Simulation summary

Ir-Ga-Al compound Ir₃Ga₂Al (#123), (101)-oriented surface, 8.6 Å film by MS1 => work function Φ 4.28 eV
barium ytterbium rhenium oxide (Ba₂YbReO₆) (#225), neutral Yb monovacancy (VYb), 40-atom cell, from the pure elements by DFT (PBEsol) (remark: doubtful: the run may have ended in a false, metastable or unconverged electronic or spin state) => ΔE_f 4.73 eV
F₂Fe₂OSe₂Sr₂ (#139) by HSEsol (remark: doubtful) => theoretical bandgap energy 1.33 eV
Fe-Rh-Pt compound FeRh₂Pt (#123), neutral Rh monovacancy (VRh), 32-atom cell, from the pure elements by DFT (PBEsol) => ΔE_f 2.02 eV
Ti-Ni-Cu compound TiNiCu₂ (#129), (100)-oriented surface, 9.2 Å film by TM => work function Φ 4.18 eV
fcc cobalt, (111)-oriented surface, 14.0 Å film by DFT (PBEsol) (remark: doubtful) => magnetocrystalline anisotropy energy E_MCA (positive favors an easy axis) 0.027 meV atom⁻¹, MCA energy per film area (positive: easy axis, negative: easy plane) 0.573 mJ/m²
MAX-phase CGaV₂, substitutional Hg impurity at the Ga site (Hg_Ga), 1 in 8 by HSE06 hybrid DFT => electronic DOS in a window of about ±0.4 eV centered on the Fermi energy 0.405 states/eV per atom
CoVS3 (P21/m), (100) surface, 5.8 Å film by DFT (PBEsol) => electronic DOS in a window of about ±0.2 eV centered on the Fermi energy 0.921 states/eV per atom
Y-Pt-In compound Y₂PtIn (#123), (110)-oriented surface, 12.5 Å film by DFT (PBEsol) => theoretical bandgap energy 0.00 eV
AgCuSSe₂Si (#4) by r2SCAN meta-GGA => average volume per atom 21.3 Å3/atom
Sc8Te3Se9 (C2) by MACE-MPA-0 (machine-learned potential) => heat of formation -1.59 eV/atom
Mg-Au-Al compound MgAu₁₄Al (#123), substitutional In impurity at the Au site (InAu) (site 4 of 5), 1 in 28 by HSE06 hybrid DFT (remark: doubtful: the k-mesh, or the interpolation on it, may be too coarse) => electronic DOS in a window of about ±0.4 eV centered on the Fermi energy 0.262 states/eV per atom